formula & symmetry & case & theory & remark & initial-state B 1s binding-energy shift from the perfect crystal (one atom 1.8 Å from the defect's centre) [eV] & initial-state B 1s binding-energy shift from the perfect crystal (one atom 2.2 Å from the defect's centre) [eV] & initial-state B 1s binding-energy shift from the perfect crystal (one atom 2.8 Å from the defect's centre) [eV] & initial-state B 1s binding-energy shift from the perfect crystal (one atom 3.1 Å from the defect's centre) [eV] & initial-state B 1s binding-energy shift from the perfect crystal (one atom 3.6 Å from the defect's centre) [eV] & initial-state B 1s binding-energy shift from the perfect crystal (one atom 3.8 Å from the defect's centre) [eV] \\
\hline
h-BN & P63/mmc & Al on B's site next to Be on B's site, at the measured lattice, charge -1 & r2SCAN & such values missed their lab check, which had only other elements & -0.59 & -0.12 & -1.57 & -1.23 & -1.21 & -1.27 \\